{"compound": "adsorbed BH₃ → adsorbed BH₂ + adsorbed H on Ru(101̄5) bearing 2.4 Me-amd ligands per nm²", "system": "1.69 nm² cell, Me-amd: N,N'-dimethylacetamidinate", "method": "RPBE//rev-vdW-DF2", "remark": "not checked against measurements", "reaction energy with each species adsorbed separately [eV]": -0.01}
{"compound": "HZO (HfZrO₄)", "space_group": "Pc, #7", "system": "Si_{Hf}-W_{Hf} complex, polar orthorhombic phase, Hf and Zr in alternate (001) planes, charge -1, spin 3/2, about C1 symmetry, nucleus: W with 6 O at 2.06 to 2.18 Å, part of the defect and with the most spin", "method": "PBEsol on HSE06 geometries", "net unpaired spin inside the atomic Voronoi polyhedron [electrons]": 1.979}
{"compound": "amorphous mixed oxide of indium, gallium and zinc in the atomic proportions 3:2:1", "system": "O atom (bonded to 2 In and 2 Ga; to 2 In and 1 Ga without the defect; 3.21 Å from the defect) at an O vacancy (charge 0; the missing O was bonded to 2 In and 1 Ga; nearest metals In at 1.7 Å, In at 1.9 Å, Ga at 2.6 Å, Ga at 3.1 Å and Ga at 3.4 Å)", "method": "HSE06 on r²SCAN geometries", "remark": "such values missed their lab check; a learned potential made the glass", "¹⁷O quadrupolar coupling constant C_Q [MHz]": -2.95}
{"compound": "O at the Σ5 (001) twist grain boundary in fcc Ir", "system": "1.35 solute atoms per nm²", "method": "r²SCAN", "remark": "this method missed its lab check", "ΔE_seg of the lowest-energy segregation site vs. the most stable bulk Ir site (negative = favourable) [eV]": -1.39}
{"compound": "rutile-structured TiO₂ with 2 scandium substituted for titanium and 1 missing oxygen atom per 8 formula units", "system": "most energetically favorable configuration examined, (101) film epitaxially constrained to the IrO₂ lattice, symmetry P1, ideal rutile parent-cell axes", "method": "DFT-LDA", "remark": "the same calculation in r2SCAN+rVV10 missed its lab check; the film keeps a shear from its dopants' order; r2SCAN+rVV10 missed a lab check of how strain shifts anatase's soft mode; undoped rutile TiO2 comes out much too soft", "proportion of the ionic dielectric response along c arising from the soft phonon": 0.13}
{"compound": "amorphous mixed oxide of indium, gallium and zinc in the atomic proportions 1:3:6", "system": "Zn atom (neighbours O at 1.98, 2.02 and 2.04 Å; H at 1.67 Å; nearest metal Zn at 2.86 Å; 1.67 Å from the defect) at an O vacancy holding one H (charge -1; as H on metal; the missing O was bonded to 1 Ga and 3 Zn; nearest metals Zn at 1.5 Å, Ga at 1.7 Å, Zn at 2.0 Å, Zn at 2.3 Å and Ga at 3.4 Å)", "method": "r²SCAN", "remark": "not checked against measurements; a learned potential made the glass; metals trap two of the electrons, and in HSE06 such forms are almost never as stable as charge +1; without the cell's charged background, about 0.2 eV higher per unit of positive charge; with the core hole its sign may differ", "Zn 1s binding energy shift in the initial-state approximation, relative to the Zn mean in the pristine film [eV]": 0.70, "defect-induced initial-state shift in the Zn 1s binding energy of the same atom [eV]": 0.31}
{"compound": "the aqueous cleavage of the Si-Si bond of SiH2F-SiH3 (a cluster model of silicon) by HF with H3O⁺", "system": "3 further explicit waters, etchant at 1 mol/L, its parts already together, associative path", "method": "ωB97M-V/SMD//B3LYP-D4", "remark": "this method missed its lab check", "gas-phase electronic energy term in the Gibbs free energy barrier ΔG‡ at 25 °C [kJ mol⁻¹]": 208.2, "implicit solvation term in ΔG‡ (25 °C) [kJ mol⁻¹]": -159.3, "ZPE correction to the activation free energy at 25 °C [kJ mol⁻¹]": 15.4, "thermal enthalpy component of the free energy barrier at 25 °C [kJ mol⁻¹]": 0.0, "ΔG‡ − ΔH‡ at 25 °C (entropic term, −TΔS‡) [kJ mol⁻¹]": 51.2}
{"compound": "gaseous (CH2SiH2)3", "system": "name: 1,3,5-trisilacyclohexane", "method": "binary-encounter-Bethe (BEB) theory on G0W0 levels//ωB97X-D3(BJ)", "remark": "not checked against measurements", "energy of the electron-impact ionisation cross-section maximum [eV]": 64}